## CsCuBr3 (cesium tribromocuprate(II)) [I4/mmm], (1 0 0) facet, 11.0-Å-thick slab
PET-OMat-S (machine-learned potential) results
surface energy σ: 0.07 J/m^2

## RhSn4 intermetallic [Ccce], (0 1 0) facet, 11.5-Å-thick slab
HSE06 results
density of states within about 0.2 eV of the Fermi energy: 0.343 states/eV per atom